Computed values

wurtzite AlN, Mg_{Al}-Ca_{Al}, charge -1, spin 1/2, about Cs symmetry, nucleus: Al with 4 N at 1.87 to 1.90 Å, 4.5 Å from the atom with the most spin, mean of 2 alike
functional: DD-PBE0 on HSE06 geometries
²⁷Al quadrupolar coupling constant: 2.36 MHz
N↑ − N↓ in the atom's Voronoi cell: 0.004 electrons

corundum (Al2O3), Ru_{i} center, charge +3, spin 1/2, about C1 symmetry, nucleus: Al with 6 O at 1.85 to 1.99 Å, 3.37 Å from the atom with the most spin, the higher in isotropic coupling's size of 2 such
functional: PBEsol on HSE06 geometries
remark: the sign means little, as η is near 1
²⁷Al quadrupolar coupling constant: 1.27 MHz